Computed values

Ta4Nb2C3 [P3m1], N substituting for C (site 1 of 3), 1 in 12
functional: MS-B86bl
density of states N(E) averaged over approximately E<sub>F</sub> ± 0.4 eV: 0.320 states/eV per atom

L21 GaNi<sub>2</sub>Nb(110) surface, 6.3 Å thick layer
functional: DFT (LDA)
remark: doubtful: it includes the strain energy of another functional's geometry
surface energy per unit area: 2.23 J/m^2

monoclinic CrAgSrTe<sub>3</sub>(010) surface [#11], 8.4 Å thick layer
functional: optB88-vdW
magnetic moment per atom: 0.50 Bohr magnetons per atom

orthorhombic BiScO<sub>3</sub>(100) surface [#62], 5.8 Å thick layer
functional: r2SCAN+D3(BJ)
E<sub>vac</sub> − E<sub>CBM</sub>: 2.78 eV

tetragonal Al<sub>2</sub>Co<sub>3</sub>Nb [#123], Cd substitutional on Al, substitution level 1/8
functional: AM05
density of states N(E) averaged over approximately E<sub>F</sub> ± 0.4 eV: 0.740 states/eV per atom

SnGeS2Se2 [P21/m], sheet, 2 layers
functional: rev-vdW-DF2
ionization energy: 5.95 eV

orthorhombic Ga<sub>2</sub>Rh<sub>2</sub>Sr [#70]
functional: DFT (r2SCAN)
cell volume per atom: 20.4 Å³ per atom

rhombohedral CuK<sub>4</sub>RbSb<sub>2</sub>(10-10) surface [#166], 8.5 Å thick layer
functional: DFT (r2SCAN)
surface energy per unit area: 0.38 J/m^2

cubic PdSbF<sub>6</sub>(001) surface [#225], 8.3 Å thick layer
functional: WC
remark: doubtful: this method may have relaxed the cell to another structure than the given one
surface energy per unit area: 0.28 J/m^2

Fe7Co [P-6m2], Mn substituting for Fe (site 2 of 4), 3.57% Mn
functional: DFT (r2SCAN)
remark: doubtful: the cells may be in different spin or electronic states, so their differences needn't come from the stated change
density of states N(E) averaged over approximately E<sub>F</sub> ± 0.4 eV: 1.028 states/eV per atom

BaPd4Bi2 [P42/mnm]
functional: HSE12s
density of states N(E) averaged over approximately E<sub>F</sub> ± 0.4 eV: 0.419 states/eV per atom

orthorhombic Ag<sub>3</sub>Sr<sub>5</sub> [#69], Ba substitutional on Sr (4-fold site), substitution level 1/20
functional: hybrid DFT (HSE06)
energy of substitution: 0.09 eV